First-principles data

According to r2SCAN, Ag2CdS3SeSi (space group #8) has an average vibrational frequency of the silver atoms of 68 cm⁻¹, an average vibrational frequency of the cadmium atoms of 91 cm⁻¹, an average vibrational frequency of the silicon atoms of 371 cm⁻¹, an average vibrational frequency of the selenium atoms of 150 cm⁻¹ and an average vibrational frequency of the sulfur atoms of 258 cm⁻¹.

According to r²SCAN+rVV10 and r²SCAN, Cd4SSeTe2 (space group #121) has a maximum squared thickness-shear coupling factor of 1.4 %, a maximum effective transverse piezoelectric coefficient e_31,f of 0.18 C/m2 and an energy-harvesting figure of merit FOM_max of 0.34 GPa.

At the r2SCAN level, GeO6TeZn (space group #149) (T/K = 300) shows a κ_lat (a axis) of 8.9 W/(m K), a b-direction phonon thermal conductivity k_ph of 8.9 W/(m K) and a lattice thermal conductivity along [001] of 5.6 W/(m K).

At the r²SCAN+U level, U2(C2O4)F6·2H2O (space group C2/c) (at 300 K) shows a κ_lat (a axis) of 2.2 W/(m K), a b-direction phonon thermal conductivity k_ph of 1.6 W/(m K) and a lattice thermal conductivity along [001] of 2.8 W/(m K).

According to r2SCAN, K3VO4 (space group I-42m) has a highest infrared-active longitudinal optical mode frequency of 861 cm⁻¹.

At the r²SCAN+rVV10 level, CdI2 (space group R-3m) (remark: without LO-TO splitting) shows a highest Γ-point phonon frequency of 150 cm⁻¹.

According to HSE06 with spin–orbit coupling, electrons in Mg15ZnO16 (space group P4/mmm) has a thermoelectric power at 900 K and a carrier density of 1e+18 cm⁻³ of -505 μV K⁻¹, a thermoelectric power at 900 K and a carrier density of 1e+19 cm⁻³ of -309 μV K⁻¹ and a thermoelectric power at 900 K and a carrier density of 1e+20 cm⁻³ of -133 μV K⁻¹.

At the r2SCAN level, V3Co (space group Pm-3n) (at 300 K) (remark: metallic, and in good metals electrons carry most of the heat; the lattice part leaves out scattering by electrons, so may be too high) shows a κ_e (Wiedemann–Franz, 300 K) of 31 W/(m K), a κ_lat of 87 W/(m K), a k_L (no isotope scattering) of 87 W/(m K), a lattice thermal conductivity including grain-boundary scattering (100 nm grains) of 45 W/(m K), a lattice component of thermal diffusivity of 29 mm²/s, an isochoric heat capacity Cv of 3.03 MJ/(m³ K) and a specific-heat-weighted anharmonic phonon linewidth in percent of frequency of 0.11.

At the r²SCAN+U level, Ba3NiSb2O9 (space group P63/mmc) (at 600 K) shows a median mean free path (MFP) of heat-conducting phonons of 4.4 nm, a median phonon group velocity (heat-carrying modes) of 2.6 km/s and a median relaxation time of heat-carrying phonons of 1.6 ps.

According to r²SCAN+rVV10, (H3O)CdCl3 (space group Pnma) has an average vibrational frequency of the cadmium atoms of 94 cm⁻¹, an average vibrational frequency of the oxygen atoms of 447 cm⁻¹, an average vibrational frequency of the hydrogen atoms of 1561 cm⁻¹ and an average vibrational frequency of the chlorine atoms of 154 cm⁻¹.

At the r²SCAN with spin–orbit coupling level, electrons in CsAuTe (space group Pmma) shows a thermoelectric power at room temperature and a carrier density of 1e+18 cm⁻³ of -390 μV K⁻¹, a thermoelectric power at room temperature and a carrier density of 1e+19 cm⁻³ of -200 μV K⁻¹ and a thermoelectric power at room temperature and a carrier density of 1e+20 cm⁻³ of -59 μV K⁻¹.

According to r²SCAN+rVV10 and r²SCAN, I3Tl (space group #62) has a frequency ω of the strongest infrared-active mode of 154 cm⁻¹, an IR intensity of the most intense mode of 66.0 km/mol, a total infrared intensity of 334 km/mol and a highest infrared-active longitudinal optical mode frequency of 163 cm⁻¹.

At the r2SCAN level, Ba2SrTeO6 (space group R-3) shows a ∂P_a/∂T at constant strain at room temperature of 2.1 MPa/K, a temperature derivative of thermal pressure in the b direction at room temperature of 2.1 MPa/K and a ∂P_c/∂T at constant strain at room temperature of 4.7 MPa/K.

According to r²SCAN+rVV10, CuGaI4 (space group #82) has an energy above the ground-state hull of 0.0 meV per atom, an atomization energy per atom of 2.62 eV per atom, a volumetric mass density of 5.04 g/cc and a formation energy per atom including spin-orbit coupling of -0.440 eV per atom.

At the r2SCAN level, Ag2BeGeSe4 (space group I-4) shows an average vibrational frequency of the silver atoms of 73 cm⁻¹, an average vibrational frequency of the beryllium atoms of 436 cm⁻¹, an average vibrational frequency of the germanium atoms of 196 cm⁻¹ and an average vibrational frequency of the selenium atoms of 151 cm⁻¹.

According to r2SCAN, Pd7Se2 (space group #14) has a mean force-constant self-term for Pd of 93 N/m and a mean force-constant self-term for Se of 131 N/m.